First-principles data

| crystal | theory | remark | result |
|---|---|---|---|
| single In adatom at a close-packed step of Ag(100) | transition-state theory on r²SCAN+rVV10 | this method missed its lab check on barriers; the prefactor is assumed, and may be tenfold off | exchange rate per path for step descent at 25 °C 1.6e+06 s⁻¹; exchange rate per path for step descent at 100 °C 2.7e+07 s⁻¹; exchange rate per path for step descent at 250 °C 7e+08 s⁻¹; exchange rate per path for step descent at 400 °C 4.3e+09 s⁻¹ |
| single W adatom at a close-packed step of Pt(100) | transition-state theory on PBEsol with r²SCAN+rVV10's prefactor | the same calculation in r2SCAN+rVV10 missed its lab check on barriers; the adatom is metastable, as it's lower once it enters or rearranges the surface; the prefactor is assumed, and may be tenfold off; only a scale, as the barrier is under 3 kT | exchange rate per path for step descent at 250 °C 2.1e+11 s⁻¹; exchange rate per path for step descent at 400 °C 3.9e+11 s⁻¹ |
| single Ag adatom at a close-packed step of fcc Co(100) | transition-state theory on RPBE | the same calculation in r2SCAN+rVV10 missed its lab check on barriers; the prefactor is assumed, and may be tenfold off | exchange rate per path for step descent at 25 °C 1e-05 s⁻¹; exchange rate per path for step descent at 100 °C 0.030 s⁻¹; exchange rate per path for step descent at 250 °C 260 s⁻¹; exchange rate per path for step descent at 400 °C 40000 s⁻¹ |